According to r²SCAN and PBEsol+U, BaPr₂MnS₅ (space group I4/mcm, No. 140) has a centre of the most intense infrared absorption band of 129 cm^-1, an intensity of the strongest IR band of 964 km/mol, a total infrared intensity of 4336 km/mol and a highest polar longitudinal optical phonon frequency of 403 cm^-1.
According to DFT-r2SCAN, CaSn(SO₄)₃ (space group R3c, No. 161) has a centre of the most intense infrared absorption band of 966 cm^-1, an intensity of the strongest IR band of 2577 km/mol, a total infrared intensity of 12473 km/mol and a highest polar longitudinal optical phonon frequency of 1325 cm^-1.
According to DFT-r2SCAN, YIn(PO₄)₂ (space group I4̄m2, No. 119) has a centre of the most intense infrared absorption band of 974 cm^-1, an intensity of the strongest IR band of 4143 km/mol, a total infrared intensity of 9433 km/mol and a highest polar longitudinal optical phonon frequency of 1186 cm^-1.
At the DFT-r2SCAN level, CsYMo₂O₈ (space group P2/c, No. 13) shows a centre of the most intense infrared absorption band of 763 cm^-1, an intensity of the strongest IR band of 2378 km/mol, a total infrared intensity of 8564 km/mol and a highest polar longitudinal optical phonon frequency of 966 cm^-1.
According to DFT-r2SCAN, PrCuO₂ (space group R3̄m, No. 166) has a centre of the most intense infrared absorption band of 294 cm^-1, an intensity of the strongest IR band of 1259 km/mol, a total infrared intensity of 2194 km/mol and a highest polar longitudinal optical phonon frequency of 708 cm^-1.
According to r²SCAN+U and HSE06, Bi₂FeF₈ (space group C2/m, No. 12) has a centre of the most intense infrared absorption band of 143 cm^-1, an intensity of the strongest IR band of 790 km/mol, a total infrared intensity of 4211 km/mol and a highest polar longitudinal optical phonon frequency of 583 cm^-1.
According to r²SCAN and PBEsol+U, BiIn2IrO8 (space group Cmmm) has a centre of the most intense infrared absorption band of 552 cm^-1, an intensity of the strongest IR band of 2930 km/mol, a total infrared intensity of 10757 km/mol and a highest polar longitudinal optical phonon frequency of 675 cm^-1.
At the r²SCAN+rVV10 and r²SCAN level, Mo₂TeSe₃ (space group P3m1, No. 156) shows a centre of the most intense infrared absorption band of 267 cm^-1, an intensity of the strongest IR band of 168 km/mol, a total infrared intensity of 293 km/mol and a highest polar longitudinal optical phonon frequency of 349 cm^-1.
At the DFT-r2SCAN level, Al₂WO₆ (space group P4₂/mnm, No. 136) shows a centre of the most intense infrared absorption band of 376 cm^-1, an intensity of the strongest IR band of 2130 km/mol, a total infrared intensity of 11567 km/mol and a highest polar longitudinal optical phonon frequency of 868 cm^-1.
At the r²SCAN+rVV10 and r²SCAN level, RbDyS₂ (space group R3̄m, No. 166) shows a centre of the most intense infrared absorption band of 178 cm^-1, an intensity of the strongest IR band of 1096 km/mol, a total infrared intensity of 1372 km/mol and a highest polar longitudinal optical phonon frequency of 297 cm^-1.
According to r²SCAN+rVV10 and r²SCAN, YInTe3 (space group Ama2) has a centre of the most intense infrared absorption band of 137 cm^-1, an intensity of the strongest IR band of 283 km/mol, a total infrared intensity of 986 km/mol and a highest polar longitudinal optical phonon frequency of 201 cm^-1.
At the DFT-r2SCAN level, K2NiF4-type dicalcium germanate (space group I4/mmm, No. 139) shows a centre of the most intense infrared absorption band of 310 cm^-1, an intensity of the strongest IR band of 1517 km/mol, a total infrared intensity of 5524 km/mol and a highest polar longitudinal optical phonon frequency of 808 cm^-1.
According to DFT-r2SCAN, Pb2(BO3)Br (space group P321) has a centre of the most intense infrared absorption band of 1216 cm^-1, an intensity of the strongest IR band of 3121 km/mol, a total infrared intensity of 5237 km/mol and a highest polar longitudinal optical phonon frequency of 1272 cm^-1.
At the r²SCAN and HSE06 level, CaRuO₄ (space group Pbcn, No. 60) shows a centre of the most intense infrared absorption band of 624 cm^-1, an intensity of the strongest IR band of 1053 km/mol, a total infrared intensity of 4886 km/mol and a highest polar longitudinal optical phonon frequency of 835 cm^-1.
At the DFT-r2SCAN level, AlTaO₄ (aluminium tantalate) (space group Pbcn, No. 60) shows a centre of the most intense infrared absorption band of 437 cm^-1, an intensity of the strongest IR band of 1106 km/mol, a total infrared intensity of 8193 km/mol and a highest polar longitudinal optical phonon frequency of 867 cm^-1.
According to r²SCAN and HSE06, Ba₅Ru₂O₉Br₂ (space group P6₃/mmc, No. 194) has a centre of the most intense infrared absorption band of 614 cm^-1, an intensity of the strongest IR band of 5526 km/mol, a total infrared intensity of 12141 km/mol and a highest polar longitudinal optical phonon frequency of 758 cm^-1.
At the r²SCAN+U and HSE06 level, olivine MgNiSiO₄ shows a centre of the most intense infrared absorption band of 860 cm^-1, an intensity of the strongest IR band of 695 km/mol, a total infrared intensity of 4220 km/mol and a highest polar longitudinal optical phonon frequency of 1065 cm^-1.
According to r²SCAN+U and HSE06, clinopyroxene SrCoGe₂O₆ has a centre of the most intense infrared absorption band of 760 cm^-1, an intensity of the strongest IR band of 1014 km/mol, a total infrared intensity of 5748 km/mol and a highest polar longitudinal optical phonon frequency of 862 cm^-1.
According to r²SCAN+rVV10 and r²SCAN, TlF (thallous fluoride) (space group P4/nmm, No. 129) has a centre of the most intense infrared absorption band of 87 cm^-1, an intensity of the strongest IR band of 362 km/mol, a total infrared intensity of 604 km/mol and a highest polar longitudinal optical phonon frequency of 346 cm^-1.
At the DFT-r2SCAN level, tetragonal Rb₂KInF₆ shows a centre of the most intense infrared absorption band of 449 cm^-1, an intensity of the strongest IR band of 511 km/mol, a total infrared intensity of 1572 km/mol and a highest polar longitudinal optical phonon frequency of 492 cm^-1.
At the r²SCAN+rVV10 and r²SCAN level, Mg(H₂PO₄)₂·2H₂O (space group P2₁/c, No. 14) shows a centre of the most intense infrared absorption band of 3048 cm^-1, an intensity of the strongest IR band of 4899 km/mol, a total infrared intensity of 25352 km/mol and a highest polar longitudinal optical phonon frequency of 3430 cm^-1.
According to r²SCAN+U and PBEsol+U, Mo₈O₂₃ (space group P2/c, No. 13) has a centre of the most intense infrared absorption band of 657 cm^-1, an intensity of the strongest IR band of 14926 km/mol, a total infrared intensity of 61766 km/mol and a highest polar longitudinal optical phonon frequency of 1011 cm^-1.
At the r²SCAN+U and HSE06 level, LaFeTeO₆ (space group P3̄1c, No. 163) shows a centre of the most intense infrared absorption band of 472 cm^-1, an intensity of the strongest IR band of 1657 km/mol, a total infrared intensity of 7430 km/mol and a highest polar longitudinal optical phonon frequency of 723 cm^-1.
According to DFT-r2SCAN, Ba₃La₄O₉ (space group R3, No. 146) has a centre of the most intense infrared absorption band of 253 cm^-1, an intensity of the strongest IR band of 3923 km/mol, a total infrared intensity of 14275 km/mol and a highest polar longitudinal optical phonon frequency of 596 cm^-1.
At the r²SCAN+U and HSE06 level, MnO(OH) (manganese(III) oxyhydroxide) (space group Pnma, No. 62) shows a centre of the most intense infrared absorption band of 2891 cm^-1, an intensity of the strongest IR band of 3745 km/mol, a total infrared intensity of 5880 km/mol and a highest polar longitudinal optical phonon frequency of 3115 cm^-1.
According to r²SCAN+rVV10 and r²SCAN, Sr₃AsN (space group Imma, No. 74) has a centre of the most intense infrared absorption band of 282 cm^-1, an intensity of the strongest IR band of 1162 km/mol, a total infrared intensity of 4310 km/mol and a highest polar longitudinal optical phonon frequency of 427 cm^-1.
According to r²SCAN+rVV10 and HSE06, CuSn(NH₃)₂(OH)₆ (space group P1̄, No. 2) has a centre of the most intense infrared absorption band of 3313 cm^-1, an intensity of the strongest IR band of 3164 km/mol, a total infrared intensity of 14772 km/mol and a highest polar longitudinal optical phonon frequency of 3577 cm^-1.
At the r²SCAN+U+rVV10 and HSE06 level, Rb2FeI4 (space group P21) shows a centre of the most intense infrared absorption band of 208 cm^-1, an intensity of the strongest IR band of 83.0 km/mol, a total infrared intensity of 403 km/mol and a highest polar longitudinal optical phonon frequency of 220 cm^-1.
According to r²SCAN+rVV10 and r²SCAN, La(H₂PO₂)₃·H₂O (space group P1̄, No. 2) has a centre of the most intense infrared absorption band of 3359 cm^-1, an intensity of the strongest IR band of 1656 km/mol, a total infrared intensity of 11204 km/mol and a highest polar longitudinal optical phonon frequency of 3535 cm^-1.
According to r²SCAN+rVV10 and r²SCAN, BiInSe₃ (space group Cmc2₁, No. 36) has a centre of the most intense infrared absorption band of 140 cm^-1, an intensity of the strongest IR band of 298 km/mol, a total infrared intensity of 1434 km/mol and a highest polar longitudinal optical phonon frequency of 203 cm^-1.
At the r²SCAN+U and HSE06 level, Ba3Fe3TaSi2O14 (space group P321) shows a centre of the most intense infrared absorption band of 542 cm^-1, an intensity of the strongest IR band of 4430 km/mol, a total infrared intensity of 20638 km/mol and a highest polar longitudinal optical phonon frequency of 1014 cm^-1.
At the r²SCAN and HSE06 level, GdCuO₃ (space group R3̄c, No. 167) shows a centre of the most intense infrared absorption band of 413 cm^-1, an intensity of the strongest IR band of 1778 km/mol, a total infrared intensity of 4287 km/mol and a highest polar longitudinal optical phonon frequency of 664 cm^-1.